Simulation summary

Formula & Space group & Case & Theory & Remark & Result \\
\hline
gas-phase ligand exchange Hf(N(CH3)2)4 + AlH3 → HfH(N(CH3)2)3 + AlH2(N(CH3)2) & - & - & collision-limit rate theory on PBE0-D3(BJ)//ωB97X-D3(BJ) & not checked against measurements; no saddle was found, and the real rate may be far lower; the pair may be trapped as a complex & upper-bound log₁₀[k∞(100 °C)/(cm³ molec⁻¹ s⁻¹)] -9.4; upper-bound log₁₀[k∞(200 °C)/(cm³ molec⁻¹ s⁻¹)] -9.4; upper-bound log₁₀[k∞(300 °C)/(cm³ molec⁻¹ s⁻¹)] -9.3; upper-bound log₁₀[k∞(400 °C)/(cm³ molec⁻¹ s⁻¹)] -9.3 \\
amorphous InGaZnO4 of low density (4.75 g/cm³) & - & O atom (of a hydroxyl; neighbours Zn at 2.09 Å (which has 4 O), Zn at 2.11 Å (4 O), In at 2.26 Å (6 O); H at 0.975 Å; 0.98 Å from the defect) at interstitial H (charge +1; as a hydroxyl; nearest metals Zn at 2.4 Å, In at 2.5 Å, Zn at 2.6 Å, Ga at 3.3 Å and Ga at 3.7 Å), 1 eV broadening, energy scale calibrated to ZnO's measured peak & LAK with a full core hole on r²SCAN geometries & not checked against measurements; a learned potential made the glass & O K-edge XAS peak cross-section (1st of 3 peaks) 1.39 Mb; absolute height of the 2nd of 3 peaks in the oxygen K-edge absorption spectrum 1.42 Mb; O K-edge absorption cross section at the 3rd of 3 peaks 0.65 Mb \\
hydrogen interstitial defect in amorphous In-Ga-Zn oxide of metal composition In:Ga:Zn = 3:1:2 & - & O site avg., first neighbours = 1 In + 1 Ga + 1 Zn & DFT-r2SCAN & a learned potential made the glass; not checked against measurements & energy relative to the average O site, charge +1 -0.15 eV \\
bare (0001) face of ruthenium & - & reaction AlMe2(OiPr) → AlMe(OiPr)* + Me* (AlMe2(OiPr) = isopropoxodimethylaluminium) at a full inhibitor layer of butanethiol (bound by BuSH → C4H9S* + ½ H2; 5.7 per nm²), less one molecule per cell,, 1.57 nm² supercell, gas pressure 10 Pa & transition-state theory on optB88-vdW//r²SCAN+rVV10 & not checked against measurements; from a constrained structure, not a true saddle; the top may be a constrained point on the way into the layer; with estimated vibrations & kB T² d ln k/dT for the reaction from the adsorbed state at 250 °C 0.29 eV; log10(k/s⁻¹) from the adsorbed state at 250 °C 9.3; log10 of the backward rate constant (s⁻¹) at 250 °C 6.2; log10 of the gross forward rate per site in s⁻¹ at 250 °C, not corrected for the reverse reaction 2.3 \\
GaN & - & Na_Ga, charge state -2 & DFT-r2SCAN & - & Na–N distance to the 3 nearest N neighbors 2.19 Å; Na–N stretching force constant for the 3 nearest N neighbors 4.9 eV/Å²; 4th shortest Na–N interatomic distance 2.22 Å; spring constant along the line from sodium to the 4th closest nitrogen atom 4.2 eV/Å² \\
[GaCl(H2O)5]²⁺ dissolved in water & - & octahedrally coordinated, singlet spin state & ωB97M-V/SMD//B3LYP-D4 with no outer waters & - & WBI of the Ga-Cl bond 0.80; smallest Wiberg bond order among the Ga–OH2 bonds 0.36; WBI_max(Ga–OH₂) 0.38 \\
a free-standing (-111) film of 6 cation layers cut from monoclinic (P21/c) HfO2 & - & bare, doped with 1 Al for Hf and 1 F for O per 44 Å² cell, dopants in the outermost cation layer & one-shot HSE06 on r²SCAN+rVV10 orbitals and geometries & not checked against measurements & solution energy (taking up corundum and HF and giving off monoclinic HfO2 and H2O) -0.541 eV per Al \\
the reaction WCl4* → WCl3* + Cl* on W(110) & - & - & optB88-vdW//rev-vdW-DF2 & the same calculation in rev-vdW-DF2 missed its lab check; further bonds break past the saddle & barrier height from the adsorbed reactant to the transition state 0.03 eV \\
amorphous SiO2 with 4.1 OH per nm² & - & band of the antisymmetric Si-O stretch of O bonded to two Si (mixed with the bend of OH bonded to Si; one mode per cell) at the reacting site before the step O-H* + O-SiMe2(NMe2)* → (O)2SiMe2* + HNMe2 (earlier: SiMe2(NMe2)2 binds at O-H and loses NMe2 as HNMe2), 1.5 nm² cell & DFT-PBEsol & not checked against measurements; one small patch, and a learned potential made the glass & infrared band strength per cell for out-of-plane polarisation 210 km/mol \\
HfO2 & P42/nmc & interstitial Ni & DFT-r2SCAN & a lower state may be missing & unpaired electron count at charge +3 1; unpaired electron count at charge +2 2; unpaired electron count at charge +1 1; unpaired electron count at charge 0 0.0; unpaired electron count at charge -2 0.0; local magnetic moment on the Ni atom in charge state +3, within its PAW sphere 0.78 Bohr magnetons \\
clean TiN(100) & - & reaction Ru(EtCp)2 → C14H17Ru* + H* (by C-H scission, on the surface's metal atoms; Ru(EtCp)2 = bis(ethylcyclopentadienyl)ruthenium) at a full inhibitor layer of bis(dimethylamino)dimethylsilane (bound by SiMe2(NMe2)2 → SiC4H12N* + C2H6N*; 1.1 per nm²), less one molecule per cell,, 1.78 nm² supercell, gas pressure 10 Pa & transition-state theory on r²SCAN+rVV10 & not checked against measurements; from a constrained structure, not a true saddle; with estimated vibrations & kB T² d ln k/dT for the reaction from the adsorbed state at 250 °C 1.15 eV; base-10 logarithm of the Arrhenius A factor for reaction from the adsorbed precursor state in s⁻¹ at 250 °C 13.5; log10(k/s⁻¹) from the adsorbed state at 250 °C 2.5; log10 of the backward rate constant (s⁻¹) at 250 °C -1.8; lg of the reactive collision probability at the surface at 250 °C -6.0 \\
N solute at the Σ5(210)[001] STGB in bcc Mo & - & lowest-energy site, one solute atom per 0.89 nm² & DFT-r2SCAN & - & minimum N-Mo distance from the solute 2.10 Å; Bader charge of solute N -1.55 e; nitrogen solute atomic volume from Voronoi analysis 9.8 Å³ \\
O vacancy filled by one H in amorphous In-Ga-Zn oxide, In:Ga:Zn atomic ratio 3:1:1 & - & mean across sites & DD-PBE0 + transition-state theory with r²SCAN prefactors & a learned potential made the glass; not checked against measurements; in r2SCAN it would probably ionise first at some sites & base-10 logarithm of the transition-state-theory rate (per second) for metal-bound H to hydroxyl conversion over the lowest barrier, q = +1, 100 °C -1.1; base-10 logarithm of the transition-state-theory rate (per second) for metal-bound H to hydroxyl conversion over the lowest barrier, q = +1, 250 °C 3.0; base-10 logarithm of the transition-state-theory rate (per second) for metal-bound H to hydroxyl conversion over the lowest barrier, q = +1, 400 °C 5.3 \\
gas-phase dissociative ionization e⁻ + GaMe3(OH2) → GaMe3 + H2O⁺ + 2 e⁻ & - & - & ωB97M-V//ωB97X-D3(BJ) & not checked against measurements & thermochemical threshold Eth(0 K) 12.86 eV \\
amorphous Si2N2O slab bearing NH2 (1.7 nm⁻²), OH (3.4 nm⁻²) and NH (3.4 nm⁻²) & - & reaction O-H* + RuO4 → O-RuO3(OH)*, 1.18 nm² supercell, gas pressure 10 Pa & transition-state theory on HSE06-D3(BJ)//r²SCAN+rVV10 & r2SCAN+rVV10 missed its lab check on sticking probabilities; an electron probably moves on adsorption; its edge-sharing tetrahedra may be unusually reactive; its electronic state is in doubt; one patch of a glass that a learned potential made; the slab has a lower form & kB T² d ln k/dT for the reaction from the adsorbed state at 250 °C 1.25 eV; log10(k/s⁻¹) from the adsorbed state at 250 °C -0.3; log10 of the gross forward rate per site in s⁻¹ at 250 °C, not corrected for the reverse reaction -7.1 \\
reaction Rh(cod)(Cp)* → Rh(Cp)* + cod* on Rh(111) & - & cod: 1,5-cyclooctadiene & optB88-vdW//rev-vdW-DF2 & the same calculation in rev-vdW-DF2 missed its lab check; DFT didn't follow the whole path & barrier height from the adsorbed reactant to the transition state 1.58 eV; transition-state level on the energy profile, with the gas-phase reactant as zero 0.08 eV \\
ring-closed CH2CH2CH2CHCHCH adsorbed on the aluminum-terminated (110) face of Al3Ti & - & - & rev-vdW-DF2 & - & shortest interfacial C–Al bond, adsorbate C to surface Al 2.21 Å; longest carbon-carbon bond length in the adsorbate 1.53 Å \\
hydrogen-passivated (2×1) reconstruction of the silicon (001) surface, outside the reaction site & - & reaction GeH3CH3(g) → GeH2CH3* + H* (dissociative adsorption) at the two atoms of one dimer (bare Si and bare Si), surface cell area 2.36 nm² & transition-state theory on r²SCAN+rVV10 & this method missed its lab check on barriers & log10 k (s⁻¹) for barrier crossing from the adsorbed state, 800 °C 10.7; log10 k (s⁻¹) for barrier crossing from the adsorbed state, 1000 °C 10.9 \\
a 4-atom Ta cluster on Cu(100) & - & unreacted with the surface & DFT-PBEsol & the same calculation in r2SCAN+rVV10 missed its lab check & energy of the heaped or upright form less the flat-lying form 1.36 eV \\
product-side complex on the gas-phase ligand-exchange pathway from WCl6 + AlI3 to WCl5I + AlClI2 & - & multiplicity = 1 & ωB97X-D3(BJ) & - & W–Cl distance (bond broken in the reaction) 4.40 Å; Mayer bond order of the reaction's scissile W–Cl bond 0.00; Al–I distance (bond broken in the reaction) 4.51 Å; Mayer bond order of the reaction's scissile Al–I bond 0.00; d(W–I) for the bond formed by the reaction 2.57 Å; Mayer bond order (MBO) of the W–I bond created during the reaction 1.41 \\
cleavage of adsorbed TiBr3 into adsorbed TiBr2 and one Br adatom on the Si-terminated (021) face of TiSi2 in the C49 structure (lattice constants ordered a < c < b) & - & - & harmonic transition-state theory on RPBE//rev-vdW-DF2 & - & base-10 logarithm of the per-site reverse rate constant in s⁻¹ at 300 °C and unit coverages 7.4 \\
tetragonal (P42/nmc) Hf0.5Zr0.5O2 with Mg on 3.12% of the cation sites and compensating vacancies on 1.56% of the O sites & - & clamped to the polar phase's (111) plane at -2% biaxial strain, in its own lowest orientation, one quasi-random Zr16Hf15MgO63 cell & DFT-r2SCAN & the same calculation in r2SCAN+rVV10 missed its lab check; the tetragonal cell is distorted, and is tetragonal only on average & mean strain-clamped static permittivity, electronic plus ionic 32.8; static κ normal to the film at fixed strain, fourfold axis about 55° off the film normal 32.5; lowest principal static κ at fixed strain 18.1; ε2^S (static, ε1^S ≤ ε2^S ≤ ε3^S, principal values) 36.8; ε_max^S (static, largest principal value) 43.3 \\
non-crystalline In–Ga–Zn oxide with [In]:[Ga]:[Zn] = 1:3:6 & - & O atom (bonded to 1 Ga and 2 Zn at 1.83 to 1.95 Å), melt-quench model no. 2, without defects & DFT-r2SCAN & such values missed their lab check; a learned potential made the glass; the sign means little, as η is near 1 & ¹⁷O quadrupole coupling C_Q (eQV_zz/h) 4.00 MHz; electric field gradient asymmetry parameter 1 \\
loss of one Cl atom from adsorbed SiClI to the surface, forming SiI* and Cl*, on Si-terminated MoSi2(112) in the tetragonal phase & - & - & harmonic transition-state theory on r²SCAN+rVV10//rev-vdW-DF2 & the same calculation in rev-vdW-DF2 missed its lab check on barriers & base-10 logarithm of the forward reaction rate constant in s⁻¹ at 200 °C 8.6; base-10 logarithm of the forward reaction rate constant in s⁻¹ at 300 °C 9.3; base-10 logarithm of the forward reaction rate constant in s⁻¹ at 400 °C 9.7 \\